Computed values

regular O atom (as a self-trapping site) near the interface of amorphous HfO2 on amorphous SiO2, 4.6 Å into the amorphous HfO2 from interface 2, at a site bonded to 2 Hf / TASK (remark: one site in one model; one charge is only metastable; the glass itself may hold the carrier; the same calculation in HSE06 missed its lab check) / E_t − E_v (+1/0), a-HfO2 -0.30 eV
interstitial O near the interface of amorphous HfO2 on amorphous Al2O3, 1.9 Å into the amorphous Al2O3 from interface 1, bonded to 1 Al + 2 Hf at charge +2, bonded to 2 Al + 1 Hf at charge -2 / DFT (r2SCAN) (remark: one site in one model; the glass itself may hold the carrier; the defect moves or rebonds away from this site; not converged with the cell's size; its depth differs with its charge; the same calculation in HSE06 missed its lab check) / E_t − E_v (+2/0), a-HfO2 0.03 eV